When In2Se3 in Cc (NSP calculation) is calculated with r²SCAN+rVV10, the density is 5.33 g/cm³ and the cohesive energy is 3.34 eV/atom. As measured, In2Se3 (phase not stated) has a density of 5.67 g/cm³ (300 K) and a cohesive energy of 3.05 eV per atom (heats of formation).
We ran r2SCAN meta-GGA on NiBe2 in Pnma and found that its density is 5.03 g/cm³, its energy above competing phases is 2 meV/atom, its cohesive energy is 4.43 eV/atom and its states at Fermi level is 0.28 per eV per atom.
We ran r2SCAN meta-GGA on CaZnHf2N4 in R3m and found that its density is 8.55 g/cm³, its energy above competing phases is 23 meV/atom and its cohesive energy is 5.90 eV/atom.
We ran r²SCAN+U+rVV10 on YCoTiI7 in P-1 and found that its density is 4.55 g/cm³ and its energy above competing phases is 61 meV/atom.
We ran r²SCAN+rVV10 on Al2SeF4 in C2/m and found that its density is 3.14 g/cm³ and its cohesive energy is 5.09 eV/atom.
We ran r²SCAN+rVV10 on LaBiS3 in P21/m and found that its density is 5.68 g/cm³ and its cohesive energy is 4.66 eV/atom.
When DyMnSi in Pnma is calculated with r2SCAN meta-GGA, the density is 7.17 g/cm³, the energy above competing phases is -4 meV/atom and the states at Fermi level is 0.73 per eV per atom.
We ran r²SCAN+U on MnRhZrO5 in P21/c and found that its density is 6.21 g/cm³ and its energy above competing phases is 51 meV/atom.
We ran r2SCAN meta-GGA on Sr2Mn2AsP2H in Cmcm and found that its density is 4.09 g/cm³, its energy above competing phases is 49 meV/atom and its cohesive energy is 3.66 eV/atom.
We ran r2SCAN meta-GGA on Co12Rh13H7 in R-3m and found that its density is 10.30 g/cm³, its energy above competing phases is 93 meV/atom, its cohesive energy is 4.43 eV/atom and its states at Fermi level is 0.70 per eV per atom.
When Ni2W3Cl14 in P-1 is calculated with r²SCAN+U+rVV10, the density is 4.07 g/cm³.
When SrMoC in Pmmn is calculated with r2SCAN meta-GGA, the density is 4.83 g/cm³, the energy above competing phases is 52 meV/atom, the cohesive energy is 5.08 eV/atom and the states at Fermi level is 0.45 per eV per atom.
When W3BC2 in P-6m2 is calculated with r2SCAN meta-GGA, the density is 15.12 g/cm³, the energy above competing phases is 186 meV/atom, the cohesive energy is 7.61 eV/atom and the states at Fermi level is 0.37 per eV per atom.
We ran r²SCAN+rVV10 on Sb2SiTe5 in P-1 and found that its density is 5.63 g/cm³, its energy above competing phases is 117 meV/atom and its cohesive energy is 2.87 eV/atom.
When Mg3CoFe8O16 in I-42d is calculated with r²SCAN+U, the density is 4.57 g/cm³ and the energy above competing phases is 36 meV/atom.
We ran r²SCAN+rVV10 on SrPtAs2O5 in C2/c and found that its density is 6.14 g/cm³, its energy above competing phases is 29 meV/atom and its cohesive energy is 4.94 eV/atom.
When Sc2SbTe5 in P1 is calculated with r²SCAN+rVV10, the density is 5.63 g/cm³, the energy above competing phases is 49 meV/atom and the cohesive energy is 3.86 eV/atom.
We ran r²SCAN+rVV10 on PtSb2S4 in P21/m and found that its density is 5.94 g/cm³, its energy above competing phases is 51 meV/atom and its cohesive energy is 3.76 eV/atom.
When CuZnGaS3 in C222 is calculated with r2SCAN meta-GGA, the density is 4.32 g/cm³, the energy above competing phases is 7 meV/atom and the cohesive energy is 3.64 eV/atom.
We ran r²SCAN+U on SrMnGa2O6 in P21/c and found that its density is 4.87 g/cm³ and its energy above competing phases is 21 meV/atom.
When LaMoGa in Cmcm is calculated with r2SCAN meta-GGA, the density is 7.05 g/cm³, the energy above competing phases is 48 meV/atom, the cohesive energy is 4.55 eV/atom and the states at Fermi level is 0.56 per eV per atom.
We ran r2SCAN meta-GGA on YNbF6 in P21/m and found that its density is 4.13 g/cm³, its energy above competing phases is 44 meV/atom and its cohesive energy is 5.74 eV/atom.
We ran r²SCAN+U on Fe9In3O16 in P1 and found that its density is 5.65 g/cm³.
When ZnScO2 in Immm is calculated with r2SCAN meta-GGA, the density is 3.47 g/cm³, the energy above competing phases is 241 meV/atom and the cohesive energy is 5.37 eV/atom.
We ran r2SCAN meta-GGA on Al3NbO6 in Cm (NSP calculation) and found that its density is 4.43 g/cm³, its cohesive energy is 6.43 eV/atom and its states at Fermi level is 0.036 per eV per atom.
When Be19B2C9 in P63mc is calculated with DFT (PBEsol), the density is 2.48 g/cm³, the energy above competing phases is 33 meV/atom and the states at Fermi level is 0.02 per eV per atom.
We ran r²SCAN+rVV10 on ScSnSbS5 in C2/m and found that its density is 3.94 g/cm³, its energy above competing phases is 44 meV/atom and its cohesive energy is 4.18 eV/atom.
We ran DFT (PBEsol) on Co2Pd2Te in Fdd2 and found that its density is 10.59 g/cm³ and its states at Fermi level is 1.10 per eV per atom.
When BiThO3 in C2/m is calculated with r2SCAN meta-GGA, the density is 9.60 g/cm³, the cohesive energy is 6.09 eV/atom and the states at Fermi level is 0.184 per eV per atom.
We ran r2SCAN meta-GGA on Y5N4 in R-3m and found that its density is 4.83 g/cm³, its energy above competing phases is 166 meV/atom, its cohesive energy is 5.99 eV/atom and its states at Fermi level is 0.24 per eV per atom.
We ran r2SCAN meta-GGA on AlGe3N5 in Pna21 and found that its density is 4.79 g/cm³, its energy above competing phases is 54 meV/atom and its cohesive energy is 4.79 eV/atom.
When WMo2Ni3Si3 in Pnma is calculated with r2SCAN meta-GGA, the density is 9.35 g/cm³, the energy above competing phases is 39 meV/atom, the cohesive energy is 5.69 eV/atom and the states at Fermi level is 0.46 per eV per atom.